Simulation summary

| crystal | space group | case | functional | remark | result |
|---|---|---|---|---|---|
| dissociation of CuCl(PF<sub>3</sub>)⁺ into CuCl⁺ and PF<sub>3</sub> in the gas phase | - | - | ωB97M-V//ωB97X-D3(BJ) | not checked against measurements; the double hybrid and the other functionals disagree | D(0 K) 1.58 eV |
| amorphous 2:1:3 indium-gallium-zinc oxide | - | In atom (neighbours O at 2.05, 2.09, 2.16, 2.32 and 2.39 Å; nearest metal Zn at 2.77 Å; 2.05 Å from the defect) at an O vacancy (charge +1; the missing O was bonded to 3 In and 1 Zn; nearest metals Zn at 1.9 Å, In at 2.1 Å, In at 2.6 Å, In at 2.6 Å and In at 3.2 Å) | HSE06 on r²SCAN geometries | a learned potential made the glass; it may ionize in a larger cell; this form is never the stable one in HSE06 | s-like net spin within the atom's PAW radius 0.052 electrons; p-electron spin moment of the atom within its PAW sphere 0.067 electrons; local d spin magnetization in the PAW sphere 0.016 electrons |
| beta-Ga2O3 | C2/m | F on O's site next to N on O's site, charge +1, spin 1/2, on the O site with 3 Ga at a mean 1.91 Å and the O site with 3 Ga at a mean 1.87 Å, about C1 symmetry, nucleus: Ga with 3 O at 1.83 to 1.86 Å and 1 N at 1.89 Å, 1.89 Å from the atom with the most spin | HSE06 | the isotropic part lacks core polarization | gallium-69 contact hyperfine constant -118 MHz; Ga-69 dipolar hyperfine constant A<sub>dip</sub> (A∥ = A<sub>iso</sub> + 2A_dip) 2.86 MHz |
| CoH(PF3) adsorbed on Al/Co-terminated CoAl(110) | - | - | rev-vdW-DF2 | a ligand is bound by another atom than usual; the program warned about an electronic state; some starts fell apart, so it may be short-lived | Bader charge on the adsorbate (net) -0.84 e; work function shift on adsorption at 1 adsorbate per 0.91 nm² -0.11 eV; highest harmonic vibrational frequency of the adsorbate 1480 cm^-1 |
| neutral F atom interacting with a neutral Sr atom in vacuum | - | lowest state identified, negative values mean the strontium end is negative | scalar-relativistic r²SCAN | - | dipole moment with the atoms 1 Å apart -3.01 D; dipole moment with the atoms 1.1 Å apart -2.98 D; dipole moment with the atoms 1.2 Å apart -2.50 D; dipole moment with the atoms 1.3 Å apart -1.78 D; dipole moment with the atoms 1.4 Å apart -1.01 D; dipole moment with the atoms 1.5 Å apart -0.28 D |
| LaB<sub>2</sub>C<sub>2</sub> | P4/mbm, No. 127 | cell and coordinates from the r²SCAN meta-GGA | PBEsol | - | resistivity–mean free path product for transport along a, constant-λ approximation 14.4 ×10⁻¹⁶ Ω m²; ρλ along the c axis at constant λ 25.8 ×10⁻¹⁶ Ω m²; resistivity scaling figure of merit ρλ (constant-λ approximation, from orientation-averaged σ) 16.9 ×10⁻¹⁶ Ω m² |
| bare amorphous InGaZnO4 | - | surface Zn atom (bonded to 3 O, and to C of the adsorbate; 1.7 Å below the adsorbate-free surface's top heavy atom) beside reacted MgCp2 (split into C5H5Mg (on O and Zn) and C5H5 (on In)), coverage 0.86 per nm² | r²SCAN ΔSCF on r²SCAN+rVV10 geometries | its lab check passed, but had no case like this; one small patch, and a learned potential made the glass; its calibration, in a metal, may not carry over; other products may be lower | binding energy E<sub>b</sub> of the zinc 2p3/2 level with respect to the vacuum level of the surface without adsorbates (calibrated to one measured line) 1027.51 eV |
| interstitial N at the asymmetric 52.2° grain boundary (3 -4 0)/(2 -11 10) (Σ75) in bcc Mo | - | site ranked 18 of 147 from the most stable by a learned potential, 0.67 solute atoms per nm² | r²SCAN + Landauer transport | this method missed its lab check on pure metals' clean boundaries | excess specific resistance relative to the clean boundary 0.035 fΩ m²; area-specific resistance 0.980 fΩ m²; average reflection probability R for electrons incident from the (3 -4 0) grain 53.9 %; average reflection probability R for electrons incident from the (2 -11 10) grain 53.2 %; area-normalized Landauer conductance 0.5467 ×10¹⁵ S/m² |
| neutral Sc atom interacting with a neutral Cu atom in vacuum | - | different orbitals for different spins, lowest state found | scalar-relativistic ωB97M-V | unlike r2SCAN's | net number of unpaired electrons at 0.25 Å 0.00 |
| product adduct of the vapor-phase abstraction step VCl<sub>4</sub> + SiH<sub>3</sub> → VCl<sub>3</sub> + SiH<sub>3</sub>Cl | - | S = 1 | ωB97X-D3(BJ) | - | interatomic distance R(V-Cl) for the bond cleaved during the reaction 2.42 Å; V–Cl Mayer BO (bond cleaved in the reaction) 0.46; r(Si–Cl) for the bond made in the reaction 2.12 Å; Mayer bond order for the silicon–chlorine bond established in the course of the reaction 0.89 |
| amorphous AlOF | - | ligand transfer F* + AlCl(CH3)2 → CH3* + AlFCl(CH3), which hands CH3 to a top Al atom (originally bonded to 4 F and 2 O), 1.39 nm² cell | RPBE//r²SCAN+rVV10 | r2SCAN+rVV10 missed its lab check on barriers; a higher saddle may lie on the way; a lower path may exist; one site of one small amorphous model; the barrier may be largely the molecule's release from another site; the starting site has a lower form | relative energy of the transition state, with the separated reactants as zero 1.97 eV; reverse barrier from the adsorbed products 2.28 eV; maximum energy climb along the path through desorption, from any state to a later one 3.06 eV |
| LiYGa4 | P-6m2 | r2SCAN structure | LAK | - | Fermi velocity averaged over the Fermi surface 6.23 ×10⁵ m/s |